Calculated properties

We ran optB88-vdW//r2SCAN+rVV10 on (cyclopentadienyl)tris(dimethylamido)hafnium adsorbed on a full inhibitor layer of octylphosphonic acid (bound by OctPO3H2 → PC8H18O3* + ½ H2; 5.4 per nm²) on clean copper (111) surface (in-plane cell area 1.48 nm²) (remark: not checked against measurements) and found that its molecular ΔE_ads (negative for binding) is -0.78 eV.

When the reaction O-H* + Mo(PhEt)2 → O-Mo(PhEt)(PhEt·H)* (Mo(PhEt)2 = bis(ethylbenzene)molybdenum) on amorphous HfO2 with 6.7 OH per nm² (1.19 nm² cell, gas at 10 Pa) is calculated with transition-state theory on r2SCAN+rVV10 (remark: this method missed its lab check on sticking probabilities; a lower path may exist; crowded by its periodic images; one patch of a glass that a learned potential made; the product can fall back, so it assumes a further step that takes 1 s), the log10(r_net / s⁻¹) per site at 150 °C, competing reactions neglected is -6.9, the log10(r_net / s⁻¹) per site at 250 °C, competing reactions neglected is -7.3, the log10(r_net / s⁻¹) per site at 350 °C, competing reactions neglected is -8.6 and the log10(r_net / s⁻¹) per site at 450 °C, competing reactions neglected is -9.6.

When the reaction Ge-H* + MoCl5 → Ge-MoCl4* + HCl on hydrogen-passivated Si₀.₅Ge₀.₅(100)-(2×1) surface with a single H on every dimer atom (in-plane cell area 1.22 nm²) is calculated with HSE06-D3(BJ)//r2SCAN+rVV10 with a CCSD(T) cluster correction (remark: not checked against measurements; one random arrangement of the alloy), the ΔE, separated reactants → adsorbed products is -1.15 eV, the ΔE_rxn (separated reactants → separated products) is -1.04 eV and the gaseous product desorption energy is 0.10 eV.

We ran r2SCAN+rVV10 on HfCl4 adsorbed on a full inhibitor layer of (dimethylamino)trimethylsilane (bound by SiMe3(NMe2) → SiC3H9* + C2H6N*; 1.1 per nm²) on Ru(0001) with a (2×2) overlayer of 0.25 ML O in hcp hollow sites (in-plane cell area 1.76 nm²) (remark: not checked against measurements; the inhibitors move aside, over an unknown barrier) and found that its molecular ΔE_ads (negative for binding) is -2.28 eV.

When the reaction [C5H7O2]* + CoCp(CO)2 → [C5H7O2]Co(C5H5)(CO)* + CO (CoCp(CO)2 = dicarbonyl(cyclopentadienyl)cobalt) at a full inhibitor layer of acetylacetone (enol) (bound by Hacac → C5H7O2* + ½ H2; 2.7 per nm²), less one molecule per cell, on bare Co(0001) (1.47 nm² cell) is calculated with rev-vdW-DF2//r2SCAN+rVV10 (remark: not checked against measurements), the ΔE, separated reactants → adsorbed products is -1.08 eV and the ΔE_rxn (separated reactants → separated products) is 0.16 eV.

We ran transition-state theory on r2SCAN+rVV10 on the reaction O-H* + Cu(dmap)2 → O-Cu(dmap)* + Hdmap (Cu(dmap)2 = bis(1-dimethylamino-2-propoxo)copper) at a full inhibitor layer of (dimethylamino)trimethylsilane (bound by SiMe3(NMe2) + H* → SiC3H9* + C2H7N; 2.8 per nm²) on a-SiO₂ (4.1 OH/nm²) (1.45 nm² slab cell, gas phase at 10 Pa) (remark: not checked against measurements; one patch of a glass that a learned potential made; the slab has a lower form; with estimated vibrations) and found that its log10 of the back-reaction rate constant in s⁻¹ at 250 °C is 7.9 and its log10 of the reaction probability per surface collision at 250 °C is -22.6.

When H2 adsorbed on amorphous MoO3 with 4.1 OH per nm² (a model of molybdenum's native oxide), carrying the product of Mo(cht)(CO)3 → Mo(cht)(CO)2* + CO (in-plane cell area 1.46 nm²) is calculated with transition-state theory on r2SCAN+rVV10 (remark: not checked against measurements; one patch of a glass that a learned potential made; the precursor's own reaction is doubtful; the reference surface relaxed to a lower form), the Ea(molecular desorption, 250 °C) in the Arrhenius rate law is 0.21 eV, the log10 of the pre-exponential for desorption of the adsorbed molecule without reaction, in s⁻¹, at 250 °C is 12.8, the base-10 logarithm of the rate constant for desorption of the intact molecule in s⁻¹ at 150 °C is 10.3, the base-10 logarithm of the rate constant for desorption of the intact molecule in s⁻¹ at 250 °C is 10.8, the base-10 logarithm of the rate constant for desorption of the intact molecule in s⁻¹ at 350 °C is 11.1 and the base-10 logarithm of the rate constant for desorption of the intact molecule in s⁻¹ at 450 °C is 11.3.

We ran transition-state theory on HSE06-D3(BJ)//r2SCAN+rVV10 on the reaction MoO2(acac)* + H2 → MoHO(OH)(acac)* on amorphous TiO2 with 4.1 OH per nm², carrying the product of O-H* + MoO2(acac)2 → O-MoO2(acac)* + Hacac (1.46 nm² cell, gas at 10 Pa) (remark: not checked against measurements; one patch of a glass that a learned potential made; the precursor's own reaction is doubtful; the product can fall back, so it assumes a further step that takes 1 s; with estimated vibrations) and found that its log10(r_net / s⁻¹) per site at 150 °C, competing reactions neglected is -20.5, its log10(r_net / s⁻¹) per site at 250 °C, competing reactions neglected is -18.7, its log10(r_net / s⁻¹) per site at 350 °C, competing reactions neglected is -17.4 and its log10(r_net / s⁻¹) per site at 450 °C, competing reactions neglected is -16.6.

When the reaction [C4H9S]* + InMe3 → Me* + [C4H9S]InMe2 (InMe3 = trimethylindium) at a full inhibitor layer of butanethiol (bound by BuSH → C4H9S* + ½ H2; 5.6 per nm²) on bare TiN(100) surface (in-plane cell area 1.78 nm²) is calculated with r2SCAN+rVV10 (remark: not checked against measurements; from a constrained structure, not a true saddle; its electronic state is in doubt; the constraint may raise the top; the reference layer relaxed to a lower form), the ΔE‡ (from the adsorbed state) is 1.99 eV.

When the reaction MoOCl3* + H2 → MoHOCl2* + HCl on model native oxide of W (amorphous WO₃, 4.1 OH per nm²) bearing O-MoOCl₃* from O-H* + MoOCl₄ → O-MoOCl₃* + HCl (1.46 nm² slab cell, gas phase at 10 Pa) is calculated with transition-state theory on rev-vdW-DF2//r2SCAN+rVV10 (remark: not checked against measurements; one patch of a glass that a learned potential made; the precursor's own reaction is doubtful; the reference surface relaxed to a lower form), the log10(r_net / s⁻¹) per site at 150 °C, competing reactions neglected is -13.1, the log10(r_net / s⁻¹) per site at 250 °C, competing reactions neglected is -10.2, the log10(r_net / s⁻¹) per site at 350 °C, competing reactions neglected is -8.2 and the log10(r_net / s⁻¹) per site at 450 °C, competing reactions neglected is -6.7.

When the reaction RuCpEt(CO)2 → Ru(C5H5)(CO)2* + Et* (RuCpEt(CO)2 = dicarbonyl(cyclopentadienyl)(ethyl)ruthenium) on bare TaN(100), cubic phase, distorted (in-plane cell area 1.54 nm²) is calculated with r2SCAN+rVV10 (remark: a structure isn't fully relaxed; the ideal slab's distortion is peculiar to this cell), the Ru–C separation at the saddle point for the bond that breaks is 2.42 Å, the lower bound on the imaginary frequency of the transition state is 499 cm⁻¹ and the zero-point energy correction to the transition-state energy relative to the separated reactants is -0.09 eV.

When the reaction N-H* + Mo(PhEt)2 → N-Mo(PhEt)(PhEt·H)* (Mo(PhEt)2 = bis(ethylbenzene)molybdenum) on amorphous Si₂N₂O surface model with NH₂, OH and NH groups at respective areal densities of 1.7, 3.4 and 3.4 nm⁻² (1.18 nm² slab cell, gas phase at 10 Pa) is calculated with transition-state theory on optB88-vdW//r2SCAN+rVV10 (remark: r2SCAN+rVV10 missed its lab check on sticking probabilities; a lower path may exist; crowded by its periodic images; its edge-sharing tetrahedra may be unusually reactive; one patch of a glass that a learned potential made; the slab has a lower form; with estimated vibrations), the log10 of the first-order rate constant for reaction of the adsorbed species, in s⁻¹, at 250 °C is -7.5.